Calculated properties

When Hf$_3$Cr$_2$In$_3$ (space group #71) (spins alternating (110) planes) is calculated with DFT (PBEsol), the density of states N(E) averaged over approximately E$_F$ ± 0.4 eV is 0.969 states/eV per atom, the highest spin moment of any atom is 1.922 Bohr magnetons and the energy relative to the FM-initialized state is 31.81 meV per Cr atom.